Task: estimate the rev-vdW-DF2 result for the reaction Mo((CH3)3CN)(N(CH3)2)2* → Mo((CH3)3CN)(N(CH3)2)* + N(CH3)2* on Mo(110) (remark: this method missed its lab check).
Answer: activation energy (Ea) relative to the adsorbed reactant state 0.58 eV

Task: estimate the rev-vdW-DF2 result for the bond scission of adsorbed RuO(CH₂CHCH₂) that gives Ru(CH₂CHCH₂)* and O* on ruthenium (0001) (remark: this method missed its lab check).
Answer: activation energy (Ea) relative to the adsorbed reactant state 0.38 eV

Task: estimate the rev-vdW-DF2 result for the reaction CCHCHCCHCHCH2CO* → CCHCHCCHCHCHCO* + H* on Rh(211) (remark: this method missed its lab check).
Answer: activation energy (Ea) relative to the adsorbed reactant state 0.77 eV

Q: What does optB88-vdW//rev-vdW-DF2 give for C₂H₄* → 2 CH₂* on Ir(211) (remark: the same calculation in rev-vdW-DF2 missed its lab check)?
A: The activation energy (Ea) relative to the adsorbed reactant state is 1.08 eV and the transition-state energy relative to the gas-phase reactant is -0.86 eV.